Computed values

Nb substituting for Ta in TaB (Cmcm) (25% Nb) was studied in DFT (r2SCAN), where its lattice constant a equals 3.283 Å, its lattice constant b equals 8.701 Å, its lattice constant c equals 3.157 Å, its mean distance from the doped site to its 7 nearest neighbours equals 2.430 Å and its change in volume per atom equals 0.416 %. W substituting for Mo (site 2 of 2) in Mo2Ir5Pt (Amm2) (1 in 8) was studied in DFT (r2SCAN), where its lattice constant a equals 4.408 Å, its lattice constant b equals 5.528 Å, its lattice constant c equals 9.537 Å, its mean distance from the doped site to its 12 nearest neighbours equals 2.737 Å and its change in volume per atom equals 0.072 %. Within hybrid DFT (HSE06), H6AlO4Br (C2/c) is found to have a lattice constant a of 9.094 Å, a lattice constant b of 13.63 Å and a lattice constant c of 5.178 Å. B at the Si position (B_Si) in SiSSe (C2/m) (1/12 substitution) was studied in r²SCAN+D3(BJ), where its lattice constant a equals 11.37 Å, its lattice constant b equals 5.639 Å, its lattice constant c equals 5.544 Å, its mean distance from the doped site to its 4 nearest neighbours equals 2.003 Å and its change in volume per atom equals -1.708 %. Ca4Pd2Au (R-3m) was studied in DFT (r2SCAN), where its lattice constant a equals 5.005 Å, its lattice constant c equals 24.49 Å, its density equals 5.346 g/cm³, its mean distance to the nearest neighbour equals 3.056 Å and its shortest distance between two atoms equals 3.040 Å. P at the N position (P_N) (next to 5 Ti and 1 Zr) in ZrTi4N5 (I4/m) (1/15 substitution) was studied in DFT (PBEsol), where its lattice constant a equals 6.870 Å, its lattice constant c equals 4.345 Å, its mean distance from the doped site to its 6 nearest neighbours equals 2.336 Å and its change in volume per atom equals 3.882 %. Te substituting for Br (site 1 of 2) in KSr2InBr6 (R3) (1 in 18) was studied in hybrid DFT (HSE06), where its lattice constant a equals 8.128 Å, its lattice constant c equals 20.95 Å, its mean distance from the doped site to its 4 nearest neighbours equals 3.228 Å and its change in volume per atom equals 0.215 %. Within r²SCAN+D3(BJ), Cl at the S position (Cl_S) in LaCu2Bi2S2O4 (C2/m) (1/8 substitution) is found to have a lattice constant a of 5.558 Å, a lattice constant b of 5.558 Å, a lattice constant c of 12.17 Å, a mean distance from the doped site to its 4 nearest neighbours of 2.835 Å and a change in volume per atom of 0.891 %.